Computed values

product complex of the gas-phase ligand exchange Rh(acac)(cod) + Al(CH3)3 → Rh(CH3)(cod) + Al(acac)(CH3)2, singlet; acac: acetylacetonate, cod: 1,5-cyclooctadiene / ωB97X-D3(BJ) / entropy difference ΔS vs. free reactants (298 K, 1 bar) -206.2 J/(mol K) / Rh–Al distance for the extra bond between the two reactants 2.38 Å / Mayer bond order (MBO) of the additional Rh–Al bond linking the reactants 0.57 / Rh–C distance for the extra bond between the two reactants 2.11 Å / Mayer bond order (MBO) of the additional Rh–C bond linking the reactants 0.74 / net Hirshfeld charge on the first reactant moiety 0.19 e
reactant complex of the gas-phase oxidative addition Ru(chd)(CO)2 + HI → RuH(chd)I(CO)2, singlet; chd: 1,3-cyclohexadiene / ωB97X-D3(BJ) / entropy difference ΔS vs. free reactants (298 K, 1 bar) -141.1 J/(mol K) / net Hirshfeld charge on the first reactant moiety -0.17 e
the reactant complex of the gas-phase ligand exchange SiH3N(CH3)2 + AlI3 → SiH2IN(CH3)2 + AlHI2, singlet / ωB97X-D3(BJ) / entropy difference ΔS vs. free reactants (298 K, 1 bar) -189.0 J/(mol K) / N–Al distance for the extra bond between the two reactants 1.99 Å / Mayer bond order (MBO) of the additional N–Al bond linking the reactants 0.63 / net Hirshfeld charge on the first reactant moiety 0.27 e
encounter complex in the gas-phase protolytic reaction of SiCl<sub>4</sub> with N<sub>2</sub>H<sub>4</sub> yielding SiCl<sub>3</sub>NHNH<sub>2</sub> and HCl, singlet state / ωB97X-D3(BJ) / entropy difference ΔS vs. free reactants (298 K, 1 bar) -158.8 J/(mol K) / net Hirshfeld charge on the first reactant moiety -0.27 e
gas-phase adduct of Ga(CH<sub>3</sub>)<sub>3</sub> with SiH<sub>3</sub>N(CH<sub>3</sub>)<sub>2</sub> preceding ligand exchange to Ga(N(CH<sub>3</sub>)<sub>2</sub>)(CH<sub>3</sub>)<sub>2</sub> and SiH<sub>3</sub>CH<sub>3</sub>, singlet state / ωB97X-D3(BJ) / entropy difference ΔS vs. free reactants (298 K, 1 bar) -192.8 J/(mol K) / net Hirshfeld charge on the first reactant moiety -0.25 e
encounter complex in the gas-phase protolytic reaction of BCl<sub>3</sub> with N<sub>2</sub>H<sub>4</sub> yielding BCl<sub>2</sub>NHNH<sub>2</sub> and HCl, singlet state / ωB97X-D3(BJ) / entropy difference ΔS vs. free reactants (298 K, 1 bar) -164.5 J/(mol K) / net Hirshfeld charge on the first reactant moiety -0.40 e
reactant complex of the gas-phase reaction CH3C(O)OH + Si(NH2)(OSiH3)3 → NH3 + Si(OSiH3)3(OC(O)(CH3)), singlet; second reactant: a molecular model of an amino group on oxide; surface modeled: silicon oxynitride / ωB97X-D3(BJ) / entropy difference ΔS vs. free reactants (298 K, 1 bar) -184.8 J/(mol K) / net Hirshfeld charge on the first reactant moiety 0.01 e
the reactant complex of the gas-phase reaction Ru(C6H6) + Si(OH)4 → RuH(OSi(OH)3)(C6H6), triplet; second reactant: a molecular model of a silanol, in a model with no Si-H; surface modeled: silica / ωB97X-D3(BJ) (ωB97X-V for some structures) / entropy difference ΔS vs. free reactants (298 K, 1 bar) -155.5 J/(mol K)
MoOClF<sub>3</sub>···SiH<sub>2</sub>ClF product complex formed by gas-phase ligand exchange between MoOF<sub>4</sub> and SiH<sub>2</sub>Cl<sub>2</sub>, singlet state / ωB97X-D3(BJ) / entropy difference ΔS vs. free reactants (298 K, 1 bar) -142.4 J/(mol K) / net Hirshfeld charge on the first reactant moiety -0.05 e
the reactant complex of the gas-phase abstraction Ta((CH3)3CN)(N(CH3)2)3 + H → Ta(CH3C(CH2)(CH3)N)(N(CH3)2)3 + H2, doublet / ωB97X-D3(BJ) / entropy difference ΔS vs. free reactants (298 K, 1 bar) -87.6 J/(mol K) / Ta–H distance for the extra bond between the two reactants 1.81 Å / Mayer bond order (MBO) of the additional Ta–H bond linking the reactants 0.98 / net Hirshfeld charge on the first reactant moiety 0.16 e / integrated spin density on the atoms of reactant 1 1.00
MoHCl<sub>3</sub>···AlH<sub>2</sub>Cl product complex formed by gas-phase ligand exchange between MoCl<sub>4</sub> and AlH<sub>3</sub>, triplet electronic state / ωB97X-D3(BJ) / entropy difference ΔS vs. free reactants (298 K, 1 bar) -131.9 J/(mol K) / Mo–Al distance for the extra bond between the two reactants 2.87 Å / Mayer bond order (MBO) of the additional Mo–Al bond linking the reactants 0.28 / Mo–H distance for the extra bond between the two reactants 1.82 Å / Mayer bond order (MBO) of the additional Mo–H bond linking the reactants 0.46 / Cl–Al distance for the extra bond between the two reactants 2.26 Å
reactant complex of the gas-phase oxygen transfer MoOCl3 + CO → MoCl3 + CO2, 2S+1 = 2 / ωB97X-D3(BJ) / entropy difference ΔS vs. free reactants (298 K, 1 bar) -152.6 J/(mol K) / Mo–C distance for the extra bond between the two reactants 2.32 Å / Mayer bond order (MBO) of the additional Mo–C bond linking the reactants 0.33 / net Hirshfeld charge on the first reactant moiety -0.19 e / integrated spin density on the atoms of reactant 1 0.99